Calculated properties

Q: What does r²SCAN give for Y2Pt5Cu2Ga [P4/mbm]?
A: The plasma frequency is 3.18 eV, the rms Fermi velocity is 4.90 ×10⁵ m/s, the resistivity times mean free path is 26.2 ×10⁻¹⁶ Ω m², the lowest plasma frequency is 2.26 eV, the highest plasma frequency is 4.48 eV and the resistivity times mean free path along best axis is 14.5 ×10⁻¹⁶ Ω m².

Q: What does r2SCAN+U give for FeAlO$_4$ [I4$_1$md, tetragonal]?
A: The plasma frequency is 1.89 eV, the rms Fermi velocity is 2.90 ×10⁵ m/s, the resistivity times mean free path is 42.9 ×10⁻¹⁶ Ω m², the lowest plasma frequency is 0.88 eV, the highest plasma frequency is 2.23 eV and the resistivity times mean free path along best axis is 32.2 ×10⁻¹⁶ Ω m².

Q: What does r²SCAN give for HfZrFeRh [F$\bar{4}$3m, cubic]?
A: The plasma frequency is 4.59 eV, the rms Fermi velocity is 5.71 ×10⁵ m/s, the resistivity times mean free path is 13.7 ×10⁻¹⁶ Ω m² and the spin polarisation of current is 82 %.

Q: What does r²SCAN give for Sr$_8$In$_2$Ga [C2/m, monoclinic]?
A: The plasma frequency is 1.28 eV, the rms Fermi velocity is 3.11 ×10⁵ m/s, the resistivity times mean free path is 101 ×10⁻¹⁶ Ω m², the lowest plasma frequency is 0.89 eV, the highest plasma frequency is 1.58 eV and the resistivity times mean free path along best axis is 69.2 ×10⁻¹⁶ Ω m².